First-principles data

3/4-ML Cl-covered GaN(0001) (ML = one Cl per top Ga), etch step *GaCl2 + HCl(g) → *GaCl2-Cl + H (on 1 N), where Cl is shared with Ga and Ga (HCl splitting its H-Cl bond), surface area of 1.05 nm² per cell by ωB97M-V//r2SCAN+rVV10 (remark: not checked against measurements; a higher saddle may lie on the way; a lower path may exist; the polar slab has an unscreened field; the saddle covers only a later part of the step) -> activation barrier relative to the adsorbed state 2.27 eV, apparent activation barrier relative to the separated reactants 2.07 eV, maximum energy climb along the reaction path, from any state to a later one 2.27 eV
α-cristobalite SiO$_{2}$(101) with a single-silanol surface concentration of 4.9 × 10¹⁴ cm⁻², reaction Al-O-H* + SiMe3(NMe2) → Al-O-SiMe3* + HNMe2 (next cycle's ligand exchange; following O-H* + AlMe3 → O-AlMe2* + CH4 and then O-AlMe2* + H2O → O-AlMe(OH)* + CH4 and then O-AlMe(OH)* + H2O → O-Al(OH)2* + CH4; the grafted Al is bonded to one O and one OH of the surface), in-plane supercell area of 1.63 nm² by HSE06-D3(BJ)//r2SCAN+rVV10 with a ωB97M-V cluster correction (remark: r2SCAN+rVV10 missed its lab check on barriers; a higher saddle may lie on the way; the barrier may be largely the molecule's release from another site; the saddle covers only a later part of the step; the starting surface has a lower form) -> energy barrier relative to the adsorbed reactants 1.29 eV, transition state energy E$_{TS}$ referenced to the non-interacting reactants -0.02 eV
otherwise chlorine-covered germanium (001)-(2×1) surface, reaction SnH4(g) → SnH3* + H* (dissociative adsorption) at the two atoms of one dimer (bare Ge and bare Ge), A = 2.56 nm² per surface cell by r2SCAN+rVV10 (remark: this method missed its lab check on barriers) -> activation barrier relative to the adsorbed state 0.21 eV, relative energy of the transition state (zero = separated reactants) -0.71 eV, reverse activation barrier E$_{a}$(rev) 1.44 eV
amorphous phase of Hf$_{2}$Si$_{2}$O$_{5}$N$_{2}$, reaction Si-N + HCl → Si-Cl + H-N of one molecule with one Si-N bond, at the bond with the lowest TS energy found by PBE0-D3(BJ) on r2SCAN+rVV10 geometries (remark: barely checked against measurements; a learned potential made the glass; probably about 0.2 eV too low, to judge by coupled cluster on molecules; the search is unsure in glasses with a metal; the molecule may have easier ways to react; the attacked bond doesn't fully break; includes the molecule's move from another atom, where it may react more easily) -> E$_{act}$ with respect to the molecule's most favorable state next to the bond 0.53 eV
clean InAs(110), reaction CBr4(g) → CBr3* + Br* (dissociative adsorption; CBr3 goes to the In atom and Br to the As atom) at two bonded surface atoms (bare In and bare As), 1.57 nm² cell by HSE06-D3(BJ)//r2SCAN+rVV10 (remark: r2SCAN+rVV10 missed its lab check on barriers; its electronic state is in doubt; other bonds change too; the saddle may be that of another motion) -> transition-state energy relative to an intermediate 0.97 eV, relative energy of the transition state (zero = separated reactants) -0.15 eV, activation energy of the reverse reaction starting from an intermediate 1.21 eV
β-Si$_{3}$N$_{4}$(0001) with 6.0 Si-H and 6.0 NH per nm², etch step (*N)2(*NH)SiH + H2O(g) → (*N)2SiH(OH)···*NH2 (H2O adding across the Si-N back bond (to *NH)), simulation cell of 1.50 nm² by HSE06-D3(BJ)//r2SCAN+rVV10 (remark: r2SCAN+rVV10 missed its lab check on barriers) -> activation barrier relative to the adsorbed reactants 1.59 eV, transition state energy E$_{TS}$ referenced to the free reactants 1.21 eV, backward barrier 0.64 eV, ΔE‡_overall (maximum of E$_{j}$ − E$_{i}$ with state j after state i) 1.59 eV
bixbyite Y$_{2}$O$_{3}$(111) ALD starting surface with 3.1 bridging hydroxyls (OH) per nm², reaction O-H* + InMe3 → O-InMe2* + CH4 (first ligand exchange), A = 1.94 nm² per surface cell by HSE06-D3(BJ)//r2SCAN+rVV10 (remark: r2SCAN+rVV10 missed its lab check on barriers) -> activation barrier relative to the adsorbed state 1.41 eV, relative energy of the transition state (zero = separated reactants) -0.66 eV, reverse activation barrier measured from the adsorbed final state 1.23 eV
amorphous phase of La$_{2}$Hf$_{2}$O$_{7}$, reaction Hf-O + H2 → Hf-H + H-O of one molecule with one Hf-O bond, attack on Hf with 6 O ligands, at one bond of length 1.98 Å selected for a low TS, leaving O attached to 1 Hf and 2 La at 106° and 128° relative to the bond by r2SCAN+rVV10 (remark: barely checked against measurements; a learned potential made the glass; other bonds change too; probably about 0.2 eV too low, to judge by coupled cluster on molecules; the search is unsure in glasses with a metal; the attacked bond doesn't fully break) -> E$_{act}$ with respect to the molecule's most favorable state next to the bond 0.69 eV